## Ag2HfSe3 (C2/m)
DFT-HSE06 results
theoretical E_gap: 1.4 eV

## Lu2O2(SO4) (C2/c)
DFT-HSE06 results
theoretical lowest direct bandgap: 7.32 eV